Compound & Space group & Case & Theory & Remark & Smallest-magnitude principal value of the ¹³C hyperfine tensor [MHz] & ¹³C hyperfine tensor eigenvalue with the second-largest absolute value [MHz] & Largest-magnitude principal value of the ¹³C hyperfine tensor [MHz] & Core-polarization correction to the ¹³C Fermi-contact hyperfine coupling [MHz] \\
\hline
4H-SiC & P63mc & As on Si's site next to Si on C's site, 4H polytype, charge 0, spin 1/2, on the hexagonal site of C and the quasi-cubic site of Si, about Cs symmetry, nucleus: C with 4 Si at 1.88 to 1.89 Å, 5.25 Å from the atom with the most spin & DFT-HSE06 & this charge is never the stable one & 10.5 & 10.5 & 11.0 & 0.26 \\
C & Fd-3m & Be on C's site next to interstitial C, charge -1, spin 1/2, about C1 symmetry, nucleus: C with 3 C at 1.51 to 1.53 Å and 1 Be at 1.65 Å, 2.25 Å from the atom with the most spin & DFT-HSE06 & this charge is never the stable one & 49.0 & 50.1 & 70.3 & -6.49 \\